Simulation summary

| Formula | Space group | Method | Result |
|---|---|---|---|
| KGaH2 | Cmcm | DFT (r2SCAN) | pressure derivative of the band gap 99.4 meV/GPa; calculated band gap volume deformation potential -1.99 eV; calculated rate of change of the minimum vertical gap with the natural logarithm of volume -2.07 eV; bulk modulus (K) 20.1 GPa |
| C4H12N2O10P2V2 | P2_1/c | r2SCAN+U+rVV10 | pressure derivative of the band gap 25.7 meV/GPa; calculated band gap volume deformation potential -1.13 eV; calculated rate of change of the minimum vertical gap with the natural logarithm of volume -1.12 eV; relative change in magnetic moment per unit volumetric strain, (dM/M)/(dV/V) 0.05; bulk modulus (K) 43.9 GPa |
| CaSnVO5 | C2/c | r2SCAN+U | pressure derivative of the band gap 5.8 meV/GPa; calculated band gap volume deformation potential -0.60 eV; calculated rate of change of the minimum vertical gap with the natural logarithm of volume -1.07 eV; relative change in magnetic moment per unit volumetric strain, (dM/M)/(dV/V) 0.11; bulk modulus (K) 105 GPa |
| silinaite (NaLiSi2O5·2H2O) | - | DFT (r2SCAN) | pressure derivative of the band gap 102 meV/GPa; calculated band gap volume deformation potential -5.28 eV; calculated rate of change of the minimum vertical gap with the natural logarithm of volume -5.28 eV; bulk modulus (K) 52.0 GPa |